First-principles data

Crystal	Space group	System	Functional	Remark	Result
CF2C(O)CCO(a) → CFC(O)CCO(a) + F(a) on the Cu(111) facet	-	-	rev-vdW-DF2	this method missed its lab check	activation energy (Ea) relative to the adsorbed reactant state 0.58 eV
ZrN (B1) Σ3(11-1)/(-1-15)[1-10] ATGB	-	-	r2SCAN	a lower structure may exist	site-to-nucleus distance of the largest interstitial site 2.16 Å
indium monophosphide (InP)	F-43m, #216	slip by 1/6[11-2] on (111), in the glide set, beside an intrinsic fault, as in twinning	HSE06 on r²SCAN geometries	not checked against measurements	unstable stacking-fault energy with the perfect crystal as zero, atoms relaxed only normal to the slip plane 1119 mJ/m²; generalized stacking fault energy (GSFE) at the end of the slip path, referenced to the perfect crystal, relaxed only normal to the fault plane 18.7 mJ/m²
normal Si-O bond near the interface of a-La2O3 on a-SiO2	-	2.7 Å into the amorphous SiO2 from interface 1, total charge 0, reaction: Si-O + H2 → Si-H + H-O	r²SCAN+rVV10	one path at one site in one model; may include a change elsewhere in the stack; not checked against measurements	barrier for the forward reaction 1.88 eV; activation energy of the reverse reaction 1.75 eV; energy difference between final and initial states, E_f − Ei 0.13 eV
missing oxygen atom in amorphous In-Ga-Zn oxide with In, Ga and Zn in the atomic ratio 3:2:1	-	mean over 3 sites with 2 In + 1 Ga + 1 Zn around the O site	HSE06	a learned potential made the glass; not checked against measurements; the RPA puts such levels lower in energy; some of its traps are shallow in r2SCAN, and may ionise in a larger cell	(2+/0) CTL below the CBM -0.37 eV
reaction CH2C(O)CHC* + O* → CHC(O)CHC* + OH* on the Mo(110) surface	-	-	harmonic transition-state theory on RPBE//rev-vdW-DF2	-	base-10 logarithm of the per-site forward rate constant in s⁻¹ at 200 °C and unit coverages -4.0; base-10 logarithm of the per-site forward rate constant in s⁻¹ at 300 °C and unit coverages -1.0; base-10 logarithm of the per-site forward rate constant in s⁻¹ at 400 °C and unit coverages 1.0; log10(k_rev/s⁻¹) at 300 °C, per site at unit coverages 9.1
MoS2 monolayer supported on a polar α-In2Se3-like Ga2S3 monolayer	-	2×2 on √3×√3 cells, rotated by 30°, the polar layer strained to fit, the polar layer's dipole away from MoS2, which lies on its sixfold side	rev-vdW-DF2 with spin-orbit coupling	not checked against measurements	valence band maximum relative to the vacuum above (at K in the supercell's folded zone) -6.095 eV; share of the VBM partial charge density in layer 1 from the bottom 0.00 %; share of the VBM partial charge density in layer 2 from the bottom 100 %; conduction-band minimum (CBM) at Γ in the folded zone, measured from the upper vacuum level -5.402 eV; fraction of the CBM probability density in layer 1 from the bottom 94 %; fraction of the CBM probability density in layer 2 from the bottom 6 %
nickel monoaluminide (NiAl)	Pm-3m, #221	Mn on Ni's site at the antiphase boundary on (110), with a shift of 1/2[1-11], after sliding sideways from the ideal structure	r2SCAN	-	Bader charge of Mn at the site nearest the fault plane -0.61 e; nearest-neighbor distance of Mn on the site nearest the fault plane 2.526 Å; QTAIM charge of Mn at a site remote from the fault -0.86 e; shortest bond length of Mn in the bulk-like region away from the fault 2.54 Å; relaxation volume Ω_rel in the bulk-like region distant from the fault 4.5 Å³
HN(CH3)2 adsorbed on Al/Sc-terminated Al3Sc(111)	-	-	rev-vdW-DF2	-	shortest N–Sc bond length between adsorbate and surface 2.41 Å; d(C–N) in the adsorbate 1.48 Å
beta-trisilicon tetranitride	-	silicon-site chromium, charge -2, spin 2, about Cs symmetry, nucleus: Si with 4 N at 1.66 to 1.75 Å, 3.11 Å from the atom with the most spin, mean of 2 alike	HSE06	-	Voronoi spin population of the atom 0.015 electrons; PAW-sphere s spin population of the atom 0.004 electrons; spin-up minus spin-down p occupation in the atom's PAW sphere 0.004 electrons; d-projected spin magnetization within the atom's PAW sphere 0.004 electrons
alpha-quartz SiO2	P3221	As on Si's site next to interstitial H, charge 0	r2SCAN	such values missed their lab check	defect-induced change in the 1s binding energy of one oxygen atom 3.7 Å from the center of the defect (initial-state model, relative to the perfect crystal) 0.18 eV; defect-induced change in the 1s binding energy of one oxygen atom 3.8 Å from the center of the defect (initial-state model, relative to the perfect crystal) 0.08 eV; defect-induced change in the 1s binding energy of one oxygen atom 4.2 Å from the center of the defect (initial-state model, relative to the perfect crystal) 0.15 eV; initial-state O 1s core-level binding-energy shift relative to the perfect crystal, averaged over 2 atoms 4.3 Å from the defect center -0.24 eV; defect-induced change in the 1s binding energy of one oxygen atom 4.4 Å from the center of the defect (initial-state model, relative to the perfect crystal) 0.17 eV
polar orthorhombic zirconium(IV) oxide	-	interstitial ruthenium atom	r2SCAN	this charge state isn't settled	Bader charge of the Ru atom in charge state +5 2.00 e; Bader charge of the Ru atom in charge state +4 1.72 e; Bader charge of the Ru atom in charge state +3 1.39 e; Bader charge of the Ru atom in charge state +2 1.06 e; Bader charge of the Ru atom in charge state 0 0.41 e; Bader charge of the Ru atom in charge state -2 -0.20 e
amorphous In-Ga-Zn oxide (In:Ga:Zn = 1:1:4)	-	Zn atom (neighbours O at 1.92, 1.94 and 2.03 Å; nearest metal Zn at 2.84 Å; 1.9 Å from the defect) at an O vacancy (charge +1; the missing O was bonded to 4 Zn; nearest metals Zn at 1.9 Å, Zn at 2.1 Å, Zn at 2.3 Å, Zn at 3.1 Å and In at 3.5 Å)	LAK on r²SCAN geometries	not checked against measurements; a learned potential made the glass; the isotropic part lacks core polarization; this form is never the stable one in HSE06	a_iso(⁶⁷Zn) 158 MHz; zinc-67 principal hyperfine parameter A of smallest magnitude 148 MHz; principal ⁶⁷Zn HFCC (middle in magnitude) 152 MHz; largest-magnitude principal value of the ⁶⁷Zn hyperfine tensor 173 MHz
amorphous InGaZnO4 of low density (4.75 g/cm³)	-	In atom (neighbours O at 2.05, 2.07, 2.10, 2.18 and 2.28 Å; nearest metal Zn at 3.00 Å; 3.04 Å from the defect) at interstitial H (charge 0; as H on metal; nearest metals Zn at 1.7 Å, In at 2.6 Å, In at 2.8 Å, In at 3.0 Å and Ga at 3.2 Å)	LAK on r²SCAN geometries	a learned potential made the glass; the structure isn't a minimum in HSE06; this form is never the stable one in HSE06	integrated s spin density within the atom's PAW sphere -0.001 electrons; on-site p spin magnetisation within the PAW radius -0.002 electrons; d spin density integrated over the atom's PAW sphere 0.000 electrons
diamond cubic Si	Fd-3m	Ge on Si's site next to a vacancy of Si, in its lowest form at each charge	r2SCAN	the spin is unsure	(+/0) CTL above the VBM 0.06 eV; pressure derivative of the (+1/0) level position above the valence-band maximum -69 meV/GPa; d[EC − ε(+1/0)]/dP 52 meV/GPa
calcium difluoride (CaF2)	Fm-3m, #225	missing calcium atom, charge -2, atom: F with 3 Ca at 2.25 Å, 2.6 Å from the defect	HSE06 ΔSCF on r²SCAN geometries	such values missed their lab check, which had only other elements	ΔEB(F 1s) relative to the perfect crystal -1.65 eV
aluminium nitride (AlN)	P63mc, #186	Fe on Al's site at the I1 stacking fault on (0001), charge 0	HSE06 on r²SCAN geometries	not checked against measurements	segregation energy at the site closest to the fault plane (negative = bound) -0.035 eV; minimum segregation energy among sites near the fault, negative if attractive -0.046 eV
amorphous Si4O5N2	-	one CH4 molecule, at one cell's bottleneck, in a ring of 6 Si, 1 N and 5 O atoms, centred 2.07 Å from the nearest atom of the undisturbed glass, closest contact H to O 1.82 Å	r²SCAN on r²SCAN+rVV10 geometries	not checked against measurements; a learned potential made the glass	overall permeation barrier along the optimal minimum-energy path (MEP) through the glass, referenced to the isolated gas species 3.65 eV; energy barrier for diffusion along the easiest path through the glass (highest point minus lowest-energy site) 3.33 eV
SiH2F/IrSi(011), Si-terminated, axes b < a < c	-	-	rev-vdW-DF2	some starts fell apart, so it may be short-lived	net QTAIM charge on the adsorbate 0.54 e; work-function difference between the surface with and without the adsorbate, one adsorbate per 1.57 nm² 0.04 eV; highest harmonic vibrational frequency of the adsorbate 2107 cm^-1
La on Hf's site in a stack of amorphous HfO2 and amorphous SiO2 between TiN(001) electrodes with 1.7 more O per nm²	-	11.2 Å from the electrode's outer plane at interface 2 (with the amorphous SiO2) and 0.3 Å from the boundary between the oxides, in the amorphous HfO2, at a site bonded to 6 O, 8.6×10¹³ per cm²	r2SCAN	one site in one model	number of electrons the electrode gains from the defect, from Bader analysis -0.51; Bader partial charge of La 2.23 e; La–O bond length, the shortest bond of the La atom 2.22 Å
ZrO2 (polar orthorhombic Pca2₁) doped with Ga on 6.25% of the cation sublattice and charge-balanced by vacancies on 1.56% of O sites	-	(001) film at +1% biaxial strain, one quasi-random Zr30Ga2O63 cell	PBEsol	not checked against measurements	cell length a 5.300 Å; unit-cell dimension along the b axis 5.091 Å; lattice parameter c 5.037 Å
clean Ru(0001) surface	-	reaction [S]* + Ru(EtCp)2 → EtCp* + [S]Ru(EtCp) (Ru(EtCp)2 = bis(ethylcyclopentadienyl)ruthenium) at a full inhibitor layer of benzenethiol (bound by PhSH → C6H5* + S* + ½ H2; 1.9 per nm²), 1.57 nm² cell, gas at 10 Pa	transition-state theory on rev-vdW-DF2//r²SCAN+rVV10	not checked against measurements; from a constrained structure, not a true saddle; with estimated vibrations	log10 of the rate constant from the adsorbed state in s⁻¹ at 250 °C -10.6
F⁻-induced Ge–H bond scission in the SiGe model cluster GeH(SiH3)(OH)–H in water	-	3 further explicit waters, etchant at 1 mol/L, associative path	DLPNO-CCSD(T)/CBS//B3LYP-D4 plus ωB97M-V/SMD solvation	this method missed its lab check; rough, as its top isn't a saddle; ωB97M-V's barriers for Ge and SiGe are far above those from measured etch rates	Δ‡G at 25 °C (greatest increase from the reactants or any preceding local minimum) 165.1 kJ/mol; decadic logarithm of the Eyring–Polanyi rate per bond in s⁻¹ at 25 °C with etchant at 1 mol dm⁻³ -16.1
gas-phase reaction CH3N(CH3)CHCHN(CH3)CH3 → 2 CH3N(CH)CH3	-	-	a collision-limit estimate on ωB97M(2)//PBE0-D3(BJ) with Lindemann falloff	not checked against measurements	log10 of the upper limit to the rate constant in s⁻¹ at 300 °C in 100 Pa of N2 -13.0
non-crystalline GeS2	-	reaction Ge-S + HF → Ge-F + H-S of one molecule with one Ge-S bond, mean over 3 typical bonds	rev-vdW-DF2 on r²SCAN+rVV10 geometries	barely checked against measurements; a learned potential made the glass; probably about 0.2 eV too low, to judge by coupled cluster on molecules	relative TS energy ΔETS (w.r.t. the gas-phase reactant and guest-free glass) 0.89 eV; reaction barrier measured from the molecule's most stable state beside the bond 0.94 eV
orthorhombic germanium(II) selenide	-	germanium-site iron	r²SCAN+rVV10	this charge state isn't settled	nearest-neighbour Fe–Se distance, charge state 0 2.46 Å; off-center displacement of Fe (charge state 0) 0.68 Å; nearest-neighbour Fe–Se distance, charge state -3 2.47 Å; off-center displacement of Fe (charge state -3) 0.21 Å
CH3C(CH2)CH3* on Ir(111)	-	-	optB88-vdW//rev-vdW-DF2	the same calculation in rev-vdW-DF2 missed its lab check	ΔE_ads (negative for stable adsorption) -1.28 eV; ΔEf [CH4(g)/H2(g) reference] 1.98 eV
*CH3CH2CH2 → *CH3CHCH2 + *H on the Al/Rh-terminated RhAl(110) facet	-	-	RPBE//rev-vdW-DF2	not checked against measurements	reaction energy with each species adsorbed separately -0.31 eV
aqueous cleavage of the Si-N bond of SiCl(OH)2-NHSiH3 (a cluster model of nitride with leftover Cl) by acid hydrolysis with H3O⁺	-	3 further explicit waters, etchant at 1 mol/L, an alternative to the lowest path found, associative path	r²SCAN-D4/SMD//B3LYP-D4	this method missed its lab check; ωB97M-V's Si-N barriers are far below those from measured etch rates	Δ‡G at 25 °C (greatest increase from the reactants or any preceding local minimum) 65.7 kJ/mol
hydroxylated α-Al2O3(0001) (15.3 bridging OH/nm²)	-	band of the O-H stretch of OH bonded to two Al (the higher in wavenumber of 2 such; 2 modes per cell) at the reacting site before the step O-H* + O-HfCl3* → (O)2HfCl2* + HCl (earlier: HfCl4 binds at O-H and loses Cl as HCl), 1.4 nm² cell	r²SCAN+rVV10	-	average interatomic distance in the bonds that stretch 0.958 Å; interatomic force constant along the bond axis, from the Cartesian Hessian 51.1 eV/Å²
an extra Sr atom in hydrogenated amorphous silicon carbonitride (SiCN:H) with 39% H	-	charge 0, mean over cells' lowest sites	r2SCAN	the glass is a bond-switching model	q_Bader(Sr) 1.58 e; total spin magnetic moment 0 Bohr magnetons
CuAu-I ordered InGaAs2	-	vacancy–hydrogen complex (v_As–H_i), an ordered alloy, in its lowest form at each charge	r2SCAN	not checked against measurements	lowest eigenvalue of the elastic dipole tensor in charge state +2, with the Fermi level at the VBM (positive for lattice expansion) -1.8 eV; middle eigenvalue of the elastic dipole tensor, charge state +2, EF at the valence band maximum (positive for lattice expansion) 1.1 eV; elastic dipole tensor, max. principal value (q = +2, EF at VBM, > 0 for expansion) 10.7 eV